Li on an InGaAs2(001) substrate | r2SCAN meta-GGA | interface energy: -2.57 J m-2
Os(0001) on SiO2(0001) (quartz structure) | r²SCAN+rVV10 | equilibrium interfacial distance d_0: 3.36 angstrom
MoN on AlAs(001) | r2SCAN meta-GGA | interface energy: -0.50 J m-2
Cu3AsSeS3 (space group Cm) | GW (G0W0@HSE06) | theoretical band gap: 0.62 eV
tetragonal Zn3Ni12Cr (space group P4/mmm, No. 123) | r²SCAN+SOC | magnetocrystalline anisotropy constant: -0.19 MJ/m³ | MAE: -0.027 meV per magnetic atom
alpha-CdSO4 (space group Pmn21), at 300 K | r2SCAN meta-GGA | frequency below which phonons contribute 90% of κ_L in 100 nm grains: 158 1/cm
orthorhombic PtRu5Ta6 (space group Immm, No. 71) | r2SCAN meta-GGA | platinum electric field gradient (V_zz): 8.38 ×10²¹ V/m² | η of the EFG at Pt: 0.22
monoclinic ZrO2, nitrogen replacing oxygen neighboring calcium replacing zirconium | PBE0 (remark: the host may rearrange around N_O(+3)) | binding energy for (Ca_Zr-N_O)^{+1} formed from Ca_Zr^{-2} + N_O^{+3} (positive = bound): 2.09 eV
ZnGeO3 ilmenite, interstitial zinc, Δμ at the growth limit of lowest defect ΔH_f | r²SCAN with HSE06 band edges (remark: further charges may be stable) | defect formation energy at the valence band maximum (q = +1): 0.29 eV
tetragonal Sn2IrSrGe (space group I4mm, No. 107) | r2SCAN meta-GGA | iridium electric field gradient (V_zz): -2.03 ×10²¹ V/m² | η of the EFG at Ir: 0.00
tetragonal In2Ti2Mg (space group P4/mbm, No. 127) | r2SCAN meta-GGA | universal anisotropy factor A_U: 2.8
Ti2W (space group P-3m1) | r2SCAN meta-GGA (remark: The state that began with all its spins parallel has lost its moments, and lies 10.0 meV per spin above this order in r2SCAN, which is far less than parallel spins do in the model. So its spins don't follow the model, and none of these values can be relied on) | magnon velocity (minimum): 45 km s⁻¹
Sb(0001)–AlN(10−10) interface | r²SCAN+rVV10 (remark: this method failed its lab check) | equilibrium wetting angle θ_eq: 42 degrees
tetragonal Cu2Ti3Sc (space group P4mm, No. 99) | r2SCAN meta-GGA | interstitial electron count per f.u.: 0.30
orthorhombic In5Ir2Sr (space group Immm, No. 71), 193Ir Mössbauer spectroscopy | r2SCAN meta-GGA | Ir quadrupole splitting: 1.68 mm/s | iridium electric field gradient (V_zz): 9.69 ×10²¹ V/m² | η of the EFG at Ir: 0.88
orthorhombic PtCo2CaSi2 (space group Imma, No. 74) | r2SCAN meta-GGA | platinum electric field gradient (V_zz): -15.6 ×10²¹ V/m² | η of the EFG at Pt: 0.77
orthorhombic Hg2GeO4 (space group Fddd, No. 70), interstitial mercury, chemical potentials set by the host's decomposition products | r²SCAN+rVV10 with HSE06 band edges (remark: further charges may be stable) | E_form (E_F at midgap): 1.46 eV
trigonal Fe2HfP2 (space group P-3m1, No. 164) | r²SCAN+SOC | m_orb(Fe) for M ∥ [0.50 1 −0.16]: 0.068 μ_B | orbital moment μ_L of Fe for spins parallel to the a axis: 0.064 μ_B
Aurivillius-phase W2Bi2O9 (space group Pbcn, No. 60) | r2SCAN meta-GGA | valence-band Fröhlich constant: 4.12 | polaron binding energy for holes: 244 meV | polaronic hole mass: 8.8 m_0
hexagonal In3Co2Hf3 (space group P-62m, No. 189) | r²SCAN+SOC | magnetocrystalline anisotropy constant: -0.79 MJ/m³ | MAE: -0.36 meV per magnetic atom
trigonal Sn2Sb2Te5 (space group P-3m1, No. 164), CB electrons | r²SCAN+SOC (remark: The undoped crystal's own electrons and holes change the coefficient by 10 μV/K or more up to 10¹⁸ per cm³ at 300 K, up to 10¹⁹ at 600 K and up to 10²⁰ at 900 K, and the second set's often at heavier doping and lower temperature too. Those values, of which some even have their sign reversed, hang on the gap, and on giving electrons and holes the same relaxation time. r2SCAN usually makes a gap too narrow. HSE06 gives these bands a gap of 0.15 eV) | maximum S²σ/τ at 300 K: 18 ×10¹⁰ W/(m K² s)
monoclinic MnBiLi3O6 (space group C2, No. 5) | r²SCAN+SOC | m_orb(Mn) for M ∥ [0.30 0.02 1]: -0.016 μ_B | m_orb(Mn) for M ∥ [0.27 1 −0.09]: -0.015 μ_B
orthorhombic SnSrO3 (space group Cmcm, No. 63), antimony replacing tin, Δμ at the growth limit of lowest defect ΔH_f | r²SCAN with HSE06 band edges (remark: further charges may be stable) | E_form (E_F at midgap): -0.66 eV
tetragonal GaPtRhFe (space group I-4m2, No. 119) | r²SCAN+SOC | orbital moment μ_L of Ga for spins parallel to the a axis: -0.002 μ_B